First-principles data

Task: estimate the r2SCAN+rVV10 result for a random alloy of Mo0.65Mn0.35Te2 in P63/mmc.
Answer: formation energy -0.2 eV per atom

Q: What does DFT (r2SCAN) give for a random solid solution of BaSixGe1−xO3 (x = 0.5) in P212121, #19?
A: The formation energy is -2.9 eV per atom.

Q: What does DFT (r2SCAN) give for a random alloy of Cr0.75V0.25B in Cmcm?
A: The formation energy is -0.5 eV per atom.

Q: What does DFT (r2SCAN) give for SrCuSeF in P4/nmm?
A: The formation energy is -2.3 eV per atom.

Task: estimate the r2SCAN+rVV10 result for monoclinic As1 Hg1 Sb1 in C2/m, #12.
Answer: formation energy 0.1 eV per atom

Q: What does r2SCAN+rVV10 give for cubic Cd7 Hg1 Te8 in F-43m, #216?
A: The formation energy is -0.5 eV per atom.

Task: estimate the r2SCAN+rVV10 result for rhombohedral Al1 Sr1 in R-3m, #166.
Answer: formation energy -0.2 eV per atom

Q: What does r2SCAN+rVV10 give for rhombohedral Ge4 Se1 Te3 in R3m, #160?
A: The formation energy is -0.1 eV per atom.

Q: What does r2SCAN+rVV10 give for orthorhombic Ba3 In1 P3 in Pnma, #62?
A: The formation energy is -1.2 eV per atom.

Q: What does r2SCAN+rVV10 give for tetragonal Cd1 Se4 Zn3 in P-4m2, #115?
A: The formation energy is -0.8 eV per atom.

Task: estimate the r2SCAN+U result for a random solid solution of NixMn1−xO (x = 0.5) in Fm-3m, #225.
Answer: formation energy -1.6 eV per atom

Task: estimate the DFT (r2SCAN) result for Sm2Ru2O7 in Fd-3m.
Answer: formation energy -2.4 eV per atom

Q: What does r2SCAN+rVV10 give for monoclinic C1 N2 Y6 in C2/m, #12?
A: The formation energy is -1.0 eV per atom.

Task: estimate the DFT (r2SCAN) result for a random solid solution of Hf2.5Ti2.5Si4 in P41212, #92.
Answer: formation energy -0.8 eV per atom

Q: What does r2SCAN+rVV10 give for molybdenite (molybdenum(IV) sulfide) in P63/mmc, #194?
A: The formation energy is -1.0 eV per atom.
Measurements on it find a formation enthalpy of -271.8 kJ/mol, or -0.939 eV/atom (molybdenite, 298.15 K).

Task: estimate the DFT (r2SCAN) result for a random solid solution of HfxMo1−xO2 (x = 0.938) in P21/c, #14.
Answer: formation energy -3.7 eV per atom

Task: estimate the DFT (r2SCAN) result for a random solid solution of GdxY1−xAlO3 (x = 0.375) in Pnma, #62.
Answer: formation energy -3.6 eV per atom

Task: estimate the DFT (r2SCAN) result for a random solid solution of Co21Ga1.5Ti0.5B6 in Fm-3m, #225.
Answer: formation energy -0.1 eV per atom

Q: What does r2SCAN+U give for a random solid solution of (VxFe1−x)2O3 (x = 0.25) in R-3c, #167?
A: The formation energy is -1.9 eV per atom.

Task: estimate the r2SCAN+rVV10 result for a random solid solution of PbxLa1−xTe (x = 0.5) in Fm-3m, #225 (remark: The cell didn't keep the structure that is given, since its atoms moved up to 1.4 Å from their sites, so its values are those of a distorted form).
Answer: formation energy -1.1 eV per atom

Task: estimate the DFT (r2SCAN) result for Mo2AlC in R3m.
Answer: formation energy -0.2 eV per atom

Task: estimate the r2SCAN+rVV10 result for triclinic Cu1 O16 S2 Sb6 in P-1, #2.
Answer: formation energy -1.4 eV per atom

Q: What does DFT (r2SCAN) give for L12 Fe3Ga?
A: The formation energy is -0.1 eV per atom.

Task: estimate the DFT (r2SCAN) result for a random solid solution of ScxY1−xVO4 (x = 0.625) in I41/amd, #141.
Answer: formation energy -3.2 eV per atom